First-principles data

| compound | space group | system | functional | remark | change in the work of rigid separation from the pure host value, per palladium atom [eV] | maximum traction under rigid separation (estimated at the r2SCAN peak-traction opening) [GPa] | relative change in cohesive strength vs. the pure crystal (estimated at the r2SCAN peak-stress separation) [%] |
|---|---|---|---|---|---|---|---|
| Cu | Fm-3m | cleavage through a sheet of Pd on Cu sites in the (100) plane, 3.92 Pd per nm² or 1 per 4 primitive cells of the plane, neutral cell, cut between atomic planes 1.79 Å apart | PBEsol on rescaled r2SCAN geometries | not checked against measurements | 0.00 | 25.4 | 2.0 |